{"compound": "Pd3Pt2AuIn6", "space_group": "Immm, orthorhombic", "method": "HSE06", "near-Fermi-level density of states (DOS, window half-width ≈ 0.4 eV) [states/eV per atom]": 0.256}
{"compound": "W2N", "space_group": "Pmmn", "method": "r2SCAN", "near-Fermi-level density of states (DOS, window half-width ≈ 0.4 eV) [states/eV per atom]": 0.341, "ω_max(Γ) of the simulation cell [cm^-1]": 575.9}